Calculated properties

We ran DFT-r2SCAN on fluorite-type ScH2 in Fm-3m (+1% biaxial strain in the (001) plane) and found that its density of states within about 0.2 eV of the Fermi energy is 0.227 states/eV per atom, its ⟨vF⟩ is 5.856 10⁵ m/s, its energy difference ΔE with respect to the unstrained lattice is 0.999 meV per atom and its average in-plane stress (tensile positive) is 1.969 GPa. When TiVO4 in Pnc2 is calculated with DFT-PBE (remark: doubtful: it includes the strain energy of another functional's geometry), the E_f is -2.64 eV/atom.